First-principles data

CoPTe in P213
functional: DFT (PBEsol)
remark: without LO-TO splitting
highest Γ-point phonon frequency: 363 cm^-1